Simulation summary

| formula | symmetry | case | functional | remark | result |
|---|---|---|---|---|---|
| gaseous RuF | - | name: ruthenium monofluoride | G0W0@ωB97X-D3(BJ)//ωB97X-D3(BJ) | not checked against measurements | BE of occupied level 7 (levels counted from the highest, degeneracies grouped) 13.8 eV; BE of occupied level 8 (levels counted from the highest, degeneracies grouped) 33.1 eV |
| N3≡Ga• dangling bond near the SiO2/GaN(1-100) interface | - | 0.7 Å into the GaN from interface 2, total charge 0, reaction: Ga• + HF → Ga-F + H | RPBE + transition-state theory with a kT/h prefactor | one path at one site in one model; an end point may not be fully relaxed; more than one step, with one saddle converged; not checked against measurements | log₁₀ of the forward reaction rate (s⁻¹) including zero-point energy at 125 °C -4.0; log₁₀ of the forward reaction rate (s⁻¹) including zero-point energy at 400 °C 3.1; log10 k_−1 (k_−1 in s⁻¹, reverse step, ZPE-corrected) at 125 °C 8.2; log10 k_−1 (k_−1 in s⁻¹, reverse step, ZPE-corrected) at 400 °C 10.3 |
| the aqueous cleavage of the Si-C bond of SiH-CH2 at a corner of the cage Si4(CH2)6, whose other corners bear H (a cluster model of SiC) by water | - | 3 further explicit waters, in pure water, associative path | B3LYP-D4/C-PCM | this method missed its lab check | Gibbs free energy increase at 25 °C between the two points that define the ωB97M-V barrier 238.8 kJ/mol |
| ferroelectric LiNbO3 | R3c | Fe on Nb's site | HSE06 | a less sure level; less sure for a partly filled d or f shell; an unsure finite-size correction; the host's gap is unsure; this method missed its lab check | trap level E_t − E_v (+4/+6) 0.98 eV; trap depth E_c − E_t (+4/+6) 4.15 eV |
| amorphous 1:1:2 indium-gallium-zinc oxide | - | O atom (bonded to 2 In and 2 Zn at 1.99 to 2.32 Å), pristine, quenched model 7 | HSE06 on r²SCAN geometries | such values missed their lab check; a learned potential made the glass | ¹⁷O NMR quadrupolar coupling parameter C_Q 1.85 MHz |
| wurtzite GaN | P63mc | As on N's site next to Be on Ga's site, charge -1, atom: Be with 3 N at 1.78 Å and 1 As at 2.12 Å, part of the defect | r2SCAN | - | net Bader charge on Be in the ground state 1.68 e |
| alpha-Al2O3 | - | scandium substituting for aluminum, charge -1, spin 1/2, about C1 symmetry, nucleus: O with 3 Al at 1.81 to 1.95 Å and 1 Sc at 2.19 Å, 2.19 Å from the atom with the most spin, the 3rd highest in isotropic coupling's size of 3 such | HSE06 | - | ¹⁷O A_iso -6.03 MHz; anisotropic ¹⁷O hyperfine coupling constant b (A∥ = a + 2b) -1.43 MHz; electric quadrupole interaction constant eQV_zz/h of O-17 2.94 MHz; η 0.71; Voronoi atomic spin population ρ 0.018 electrons; net s-electron spin within the atom's projector augmented-wave sphere 0.001 electrons |
| bare (100) face of MgO | - | surface O atom (bonded to 5 Mg, and to Al of the adsorbate; 0.3 Å above the adsorbate-free surface's top heavy atom) beside intact adsorbed AlEt3, areal coverage of 0.71 per square nanometer | r²SCAN ΔSCF on r²SCAN+rVV10 geometries | its lab check passed, but had no case like this | BE(O 1s) relative to E_vac of the surface prior to adsorption (single-line experimental calibration) 534.70 eV; ΔBE(O 1s) vs. the substrate peak 0.83 eV; O 1s initial-state shift vs. the substrate line 1.04 eV; relaxation contribution to the O 1s chemical shift with respect to the substrate peak -0.21 eV |